* amorphous InGaZnO_x (In/Ga/Zn molar ratio 2/1/2), Zn atom (bonded to 4 O at 1.95 to 1.99 Å), defect-free, melt-quenched sample 1: LAK on r²SCAN geometries (remark: such values missed their lab check; a learned potential made the glass) quadrupole coupling C_Q of ⁶⁷Zn -10.4 MHz
* amorphous InGaZnO4, Zn atom (bonded to 4 O; to 5 O without the defect; 2.57 Å from the defect) at an O vacancy (charge +2; the missing O was bonded to 2 In and 2 Zn; nearest metals Zn at 2.1 Å, In at 2.3 Å, In at 2.4 Å, Zn at 2.6 Å and Ga at 3.2 Å): HSE06 on r²SCAN geometries (remark: such values missed their lab check; a learned potential made the glass) quadrupole coupling C_Q of ⁶⁷Zn 23.7 MHz
* amorphous In-Ga-Zn oxide (In:Ga:Zn = 1:1:2), Zn atom (bonded to 4 O at 1.89 to 2.01 Å), defect-free, quenched sample 3: LAK on r²SCAN geometries (remark: such values missed their lab check; a learned potential made the glass) quadrupole coupling C_Q of ⁶⁷Zn 18.5 MHz
* amorphous InGaZnO_x (In/Ga/Zn molar ratio 4/2/3), Zn atom (bonded to 4 O; 3.42 Å from the defect) at interstitial H (charge -1; as H on metal; nearest metals In at 1.8 Å, Zn at 2.3 Å, In at 2.8 Å, Zn at 3.0 Å and Zn at 3.1 Å): LAK on r²SCAN geometries (remark: such values missed their lab check; a learned potential made the glass; usually not the lowest form at this charge) quadrupole coupling C_Q of ⁶⁷Zn 28.4 MHz
* amorphous InGaZnO_x (In/Ga/Zn molar ratio 1/3/6), Zn atom (bonded to 4 O at 1.91 to 1.99 Å), defect-free, melt-quenched sample 2: LAK on r²SCAN geometries (remark: such values missed their lab check; a learned potential made the glass) quadrupole coupling C_Q of ⁶⁷Zn -14.1 MHz
* amorphous InGaZnO_x (In/Ga/Zn molar ratio 5/1/6), Zn atom (bonded to 3 O; to 4 O without the defect; 1.83 Å from the defect) at an O vacancy (charge 0; the missing O was bonded to 1 In and 3 Zn; nearest metals In at 1.5 Å, Zn at 1.8 Å, Zn at 1.9 Å, Zn at 2.6 Å and Zn at 3.0 Å): LAK on r²SCAN geometries (remark: such values missed their lab check; a learned potential made the glass) quadrupole coupling C_Q of ⁶⁷Zn 17.1 MHz
* amorphous In-Zn oxide (In:Zn = 1:3), Zn atom (with a share of the trapped electrons; neighbours O at 1.98, 2.01 and 2.01 Å; nearest metal Zn at 2.45 Å; 2.57 Å from the defect) at interstitial H (charge -1; as a hydroxyl; nearest metals Zn at 2.3 Å, Zn at 2.5 Å, Zn at 2.6 Å, In at 2.7 Å and Zn at 3.0 Å): r2SCAN (remark: such values missed their lab check; a learned potential made the glass; it may ionize in a larger cell; metals trap two of the electrons, and in HSE06 such forms are almost never as stable as charge +1) quadrupole coupling C_Q of ⁶⁷Zn -11.7 MHz, field-gradient asymmetry η 0.49
* a-GaZnO (Ga:Zn = 1:2), Zn atom (bonded to 4 O at 1.92 to 2.11 Å), defect-free, melt-quenched sample 1: r²SCAN with semicore states (remark: such values missed their lab check; a learned potential made the glass) quadrupole coupling C_Q of ⁶⁷Zn 20.4 MHz
* amorphous InGaZnO_x (In/Ga/Zn molar ratio 3/1/2), Zn atom (bonded to 4 O; 3.83 Å from the defect) at an O vacancy holding one H (charge +1; as H on metal; the missing O was bonded to 3 In and 1 Zn; nearest metals Zn at 1.8 Å, In at 2.1 Å, In at 2.5 Å, In at 2.6 Å and Zn at 3.6 Å): r2SCAN (remark: such values missed their lab check; a learned potential made the glass) quadrupole coupling C_Q of ⁶⁷Zn 13.8 MHz, field-gradient asymmetry η 0.43
* amorphous InGaZnO_x (In/Ga/Zn molar ratio 2/2/1), Zn atom (bonded to 4 O at 1.92 to 2.07 Å), defect-free, melt-quenched sample 1: r²SCAN with semicore states (remark: such values missed their lab check; a learned potential made the glass) quadrupole coupling C_Q of ⁶⁷Zn 18.5 MHz
* amorphous In-Ga-Zn oxide (In:Ga:Zn = 1:3:2), Zn atom (bonded to 5 O; to 4 O without the defect; 3.87 Å from the defect) at interstitial H (charge -1; as a hydroxyl; nearest metals Ga at 2.3 Å, Zn at 2.5 Å, Ga at 2.8 Å, Zn at 2.8 Å and Ga at 2.9 Å): HSE06 on r²SCAN geometries (remark: such values missed their lab check; a learned potential made the glass; metals trap two of the electrons, and in HSE06 such forms are almost never as stable as charge +1) quadrupole coupling C_Q of ⁶⁷Zn 9.7 MHz
* amorphous InGaZnO_x (In/Ga/Zn molar ratio 2/1/1), Zn atom (neighbours O at 1.92, 1.94 and 2.22 Å; H at 1.62 Å; nearest metal Ga at 3.29 Å; 1.62 Å from the defect) at interstitial H (charge -1; as H on metal; nearest metals Zn at 1.6 Å, Ga at 1.8 Å, In at 3.0 Å, In at 3.2 Å and Zn at 3.3 Å): r2SCAN (remark: such values missed their lab check; a learned potential made the glass; usually not the lowest form at this charge) quadrupole coupling C_Q of ⁶⁷Zn 30.9 MHz, field-gradient asymmetry η 0.49